DFT results

| Compound | System | Method | Remark | E − E_mono [meV per formula unit] |
|---|---|---|---|---|
| antipolar orthorhombic (Pbca) ZrO2 with Al on 6.25% of the cation sites and V on 6.25% of the cation sites | stress-free, one quasi-random Zr28Al2V2O64 cell | r2SCAN+rVV10 | not checked against measurements | 49.1 |
| orthorhombic antipolar ZrO2 (space group No. 61, Pbca) containing barium on 6.25% and molybdenum on 6.25% of its cation sites | unstressed, disorder represented by a single Zr28Ba2Mo2O64 quasirandom cell | DFT (PBEsol) | not checked against measurements; the monoclinic phase is strongly distorted | 21.8 |